Computed values

| Crystal | System | Functional | Remark | Result |
|---|---|---|---|---|
| amorphous TiO2 with 4.1 OH per nm² | bis(cyclopentadienyl)ruthenium adsorbed, 1.46 nm² cell | transition-state theory on optB88-vdW//r2SCAN+rVV10 | not checked against measurements; one patch of a glass that a learned potential made | k_B T² d ln k_des/dT for molecular desorption at 250 °C 1.07 eV; log10 of the molecular desorption rate constant in s⁻¹ at 150 °C 3.6; log10 of the molecular desorption rate constant in s⁻¹ at 250 °C 6.1; log10 of the molecular desorption rate constant in s⁻¹ at 350 °C 7.7; log10 of the molecular desorption rate constant in s⁻¹ at 450 °C 8.9 |
| a-Al2O3 with an OH site density of 7.2 sites/nm² | MoCl5 adsorbed on a full inhibitor layer of aniline (bound by aniline + OH* → C6H6N* + H2O; 4.5 per nm²), 1.11 nm² cell | transition-state theory on optB88-vdW//r2SCAN+rVV10 | not checked against measurements; one patch of a glass that a learned potential made; the slab has a lower form; with estimated vibrations | k_B T² d ln k_des/dT for molecular desorption at 400 °C 0.61 eV; log10 of the molecular desorption rate constant in s⁻¹ at 250 °C 10.7; log10 of the molecular desorption rate constant in s⁻¹ at 400 °C 12.0; log10 of the molecular desorption rate constant in s⁻¹ at 550 °C 12.8 |
| clean W(110) surface | HfI4 adsorbed on a full inhibitor layer of butanal (bound by butanal → C4H7O* + ½ H2; 4.0 per nm²), less one molecule per cell,, 1.48 nm² cell | transition-state theory on rev-vdW-DF2//r2SCAN+rVV10 | not checked against measurements; with estimated vibrations | k_B T² d ln k_des/dT for molecular desorption at 250 °C 1.52 eV; log10 of the molecular desorption rate constant in s⁻¹ at 150 °C 0.6; log10 of the molecular desorption rate constant in s⁻¹ at 250 °C 4.1; log10 of the molecular desorption rate constant in s⁻¹ at 350 °C 6.5 |
| pristine (100) surface of TiN | ethanol adsorbed, 1.16 nm² cell | transition-state theory on optB88-vdW//r2SCAN+rVV10 | not checked against measurements | k_B T² d ln k_des/dT for molecular desorption at 250 °C 0.76 eV; log10 of the molecular desorption rate constant in s⁻¹ at 150 °C 7.6; log10 of the molecular desorption rate constant in s⁻¹ at 250 °C 9.4; log10 of the molecular desorption rate constant in s⁻¹ at 350 °C 10.5; log10 of the molecular desorption rate constant in s⁻¹ at 450 °C 11.3 |
| clean Cu(111) surface | HfCl4 adsorbed on a full inhibitor layer of 3-hexyne (bound by hexyne → C6H9* + ½ H2; 2.7 per nm²), 1.48 nm² cell | transition-state theory on optB88-vdW//r2SCAN+rVV10 | not checked against measurements; the inhibitors move aside, over an unknown barrier; with estimated vibrations | k_B T² d ln k_des/dT for molecular desorption at 250 °C 0.83 eV; log10 of the molecular desorption rate constant in s⁻¹ at 150 °C 6.9; log10 of the molecular desorption rate constant in s⁻¹ at 250 °C 8.8; log10 of the molecular desorption rate constant in s⁻¹ at 350 °C 10.1 |
| a-SiO2 substrate with 4.1 Si-CH3 sites per square nanometre | MoOCl4 adsorbed, 1.45 nm² cell | transition-state theory on optB88-vdW//r2SCAN+rVV10 | not checked against measurements; one patch of a glass that a learned potential made; the slab may have a lower form | k_B T² d ln k_des/dT for molecular desorption at 250 °C 0.71 eV; log10 of the molecular desorption rate constant in s⁻¹ at 150 °C 8.4; log10 of the molecular desorption rate constant in s⁻¹ at 250 °C 10.0; log10 of the molecular desorption rate constant in s⁻¹ at 350 °C 11.1; log10 of the molecular desorption rate constant in s⁻¹ at 450 °C 11.8 |
| bare Mo(110) | butyl(dimethylamino)dimethylsilane adsorbed, 1.12 nm² cell | transition-state theory on rev-vdW-DF2//r2SCAN+rVV10 | this method missed its lab check on desorption; crowded by its periodic images | k_B T² d ln k_des/dT for molecular desorption at 250 °C 1.38 eV; log10 of the molecular desorption rate constant in s⁻¹ at 150 °C 3.6; log10 of the molecular desorption rate constant in s⁻¹ at 250 °C 6.7; log10 of the molecular desorption rate constant in s⁻¹ at 350 °C 8.9; log10 of the molecular desorption rate constant in s⁻¹ at 450 °C 10.4 |
| amorphous Si3N4 with 4.3 NH2 and 4.3 NH per nm² | tetrakis(tert-butoxo)hafnium adsorbed, 2.33 nm² cell | transition-state theory on r2SCAN+rVV10 | not checked against measurements; one patch of a glass that a learned potential made; the slab has a lower form | k_B T² d ln k_des/dT for molecular desorption at 250 °C 1.40 eV; log10 of the pre-exponential for desorption of the adsorbed molecule without reaction, in s⁻¹, at 250 °C 24.1; log10 of the molecular desorption rate constant in s⁻¹ at 150 °C 7.4; log10 of the molecular desorption rate constant in s⁻¹ at 250 °C 10.6; log10 of the molecular desorption rate constant in s⁻¹ at 350 °C 12.7 |
| amorphous Si2N2O surface terminated with 1.7 NH2, 3.4 OH and 3.4 NH groups per nm² | AsH3 adsorbed, 1.18 nm² cell | transition-state theory on optB88-vdW//r2SCAN+rVV10 | not checked against measurements; one patch of a glass that a learned potential made; the slab has a lower form | k_B T² d ln k_des/dT for molecular desorption at 250 °C 0.24 eV; log10 of the molecular desorption rate constant in s⁻¹ at 150 °C 11.8; log10 of the molecular desorption rate constant in s⁻¹ at 250 °C 12.4; log10 of the molecular desorption rate constant in s⁻¹ at 350 °C 12.7; log10 of the molecular desorption rate constant in s⁻¹ at 450 °C 13.0 |
| clean Ru(0001) surface | MoCl5 adsorbed on a full inhibitor layer of 3-hexyne (bound by hexyne → C6H9* + ½ H2; 3.2 per nm²), less one molecule per cell,, 1.57 nm² cell | transition-state theory on optB88-vdW//r2SCAN+rVV10 | not checked against measurements; with estimated vibrations | k_B T² d ln k_des/dT for molecular desorption at 400 °C 2.12 eV; log10 of the molecular desorption rate constant in s⁻¹ at 250 °C -1.8; log10 of the molecular desorption rate constant in s⁻¹ at 400 °C 2.8; log10 of the molecular desorption rate constant in s⁻¹ at 550 °C 5.6 |
| Cl-terminated monoclinic HfO2(-111) (2.3 terminal and 6.9 bridging Cl nm⁻²) | MoOCl4 adsorbed, 1.31 nm² cell | transition-state theory on HSE06-D3(BJ)//r2SCAN+rVV10 | not checked against measurements; includes the strain of a crowded layer | k_B T² d ln k_des/dT for molecular desorption at 250 °C 0.73 eV; log10 of the molecular desorption rate constant in s⁻¹ at 150 °C 8.1; log10 of the molecular desorption rate constant in s⁻¹ at 250 °C 9.8; log10 of the molecular desorption rate constant in s⁻¹ at 350 °C 10.9; log10 of the molecular desorption rate constant in s⁻¹ at 450 °C 11.7 |
| bare C54-TiSi2(001) | (1,3-cyclohexadiene)(p-cymene)ruthenium adsorbed, 1.57 nm² cell | transition-state theory on optB88-vdW//r2SCAN+rVV10 | not checked against measurements; the adsorbed molecule has a nearly broken bond; the slab has a lower form | k_B T² d ln k_des/dT for molecular desorption at 250 °C 2.92 eV; log10 of the molecular desorption rate constant in s⁻¹ at 150 °C -15.0; log10 of the molecular desorption rate constant in s⁻¹ at 250 °C -8.4; log10 of the molecular desorption rate constant in s⁻¹ at 350 °C -3.9; log10 of the molecular desorption rate constant in s⁻¹ at 450 °C -0.6 |